[r²SCAN] Cu₃RhO₆ [R3]: energy above hull = 58 meV/atom, cohesive energy = 4.11 eV/atom, density = 6.65 g/cm³
[r²SCAN] Fe₂Co₅Pt₅ [C2/m]: site moments (Fe) = 3.26 μB
[r2SCAN shifted to the HSE06 gap] Zr2NiPtSn2 [Pm]: refractive index at 589 nm (nearly perpendicular to the ab plane) = 5.02, refractive index at 589 nm (at 5° from a) = 5.11, refractive index at 589 nm (along b) = 5.15
[r²SCAN] WNi5Cu2 [I4/mmm]: interband ε2 (3 eV) = 18, interband ε2 (5 eV) = 6.8
[r²SCAN] MoAs [P6̄m2]: absorption of a small sphere in water (400 to 700 nm) = 11 μm²/μm³, absorption of a small sphere in water (700 to 1350 nm) = 6.1 μm²/μm³
[r²SCAN] MnPtCu₂ [I4/mmm]: volume = 13.2 Å³/atom
[r²SCAN] Sc5Ag3 [P4/mmm]: bulk modulus = 76 GPa
[r²SCAN] Zr6P5 [C2/m]: interband ε2 (3 eV) = 11, interband ε2 (5 eV) = 8.4